{"formula": "unsupported 4-cation-layer (101) slab cleaved from ferroelectric o-ZrO2 (Pca21)", "case": "polar direction c, 37 Å² surface cell with 1 H⁺ attached to the negative face and 1 OH⁻ to the positive face", "xc": "r2SCAN+rVV10", "remark": "the same calculation in HSE06 missed its lab check; sensitive to the arrangement of H; the k-mesh can miss a band edge", "bulk-referenced IP on the positive side of the polarization [eV]": 6.36, "ionisation energy from the bulk band edge (polarisation's negative face) [eV]": 6.55}
{"formula": "unsupported 2-cation-layer (100) slab cleaved from ferroelectric o-HfO2 (Pca21)", "case": "polar c direction, relaxed lateral lattice parameters, as-cut area basis, both faces bare", "xc": "one-shot HSE06 on r2SCAN+rVV10 orbitals and geometries", "remark": "not checked against measurements; the film left that phase as it relaxed, and what it became depends on the search; the k-mesh can miss a band edge", "ionisation potential averaged over the two faces [eV]": 9.54, "electron affinity E_vac − E_C (avg. of both sides) [eV]": 2.63, "calculated E_g (counting any surface states) [eV]": 6.9}
{"formula": "unsupported 5-cation-layer (111) slab cleaved from ferroelectric o-Hf0.5Zr0.5O2 (Pca21)", "case": "polar direction c, Hf/Zr/Hf/Zr plane sequence, 1×2 slab cell, O²⁻ addition (positive face) and removal (negative face), 1 of each per 91 Å² cell", "xc": "one-shot HSE06 on r2SCAN+rVV10 orbitals and geometries", "remark": "not checked against measurements; the k-mesh can miss a band edge", "ionization potential E_vac − E_VBM at the positively polarized surface [eV]": 7.76, "E_vac − E_VBM at the negative polar surface [eV]": 7.50, "electron affinity χ of the positively poled surface [eV]": 2.35, "depth of the conduction band minimum below the vacuum level of the negative polar face [eV]": 2.09, "calculated E_g (counting any surface states) [eV]": 5.4}